* Q³ α-cristobalite SiO2(101) surface (4.9 SiOH nm⁻²), band of the bend of OH bonded to Si (mixed with the Si-O stretch of OH bonded to Si; 2 modes per cell) at the reacting site before the step O-SiMe3* + GaMe3 → O-GaMe2* + SiMe4 (earlier: SiMe3(NMe2) binds at O-H and loses NMe2 as HNMe2), 1.6 nm² supercell: r2SCAN+rVV10 share of the named motion in the band 43 %